Calculated properties

According to PET-OMat-S (machine-learned potential), VMoSi4C6 [P3m1] has a bulk modulus K of 201 GPa. According to PET-OMat-S (machine-learned potential), Ga5N2AsSb2 [R3m] has a bulk modulus K of 58 GPa. At the DFT-PBEsol level, monoclinic BeZn2Ge3As6 [C2] shows a bulk modulus K of 71 GPa. According to DFT-PBEsol, rhombohedral potassium rubidium zinc arsenide (K3RbZnAs2) [R3m] has a bulk modulus K of 16 GPa. At the PET-MAD-S 1.6 (machine-learned potential) level, Be2Cd2STe3 [Pmm2] shows a bulk modulus K of 51 GPa. At the PET-MAD-S 1.6 (machine-learned potential) level, rhombohedral silver titanium chloride (Ag2TiCl6) [R-3] shows a bulk modulus K of 17 GPa. According to DFT-PBEsol, RbNa2YCl6 [R3] has a bulk modulus K of 17 GPa. At the DFT-PBEsol level, MgMoIr2 [P4/mmm] shows a bulk modulus K of 210 GPa. At the hybrid DFT (HSE06) level, tetragonal Co3TlAl2 intermetallic [P4/mmm] shows a bulk modulus K of 168 GPa. At the DFT-PBEsol level, cubic Zn6GeO8 [Fm-3m] shows a bulk modulus K of 165 GPa. At the PET-MAD-S 1.6+D3(BJ) (machine-learned potential) level, rhombohedral francium indium selenide (FrInSe2) [R-3m] shows a bulk modulus K of 41 GPa. At the PET-OMat-S (machine-learned potential) level, tetragonal InGaAsBi [P-4m2] shows a bulk modulus K of 40 GPa.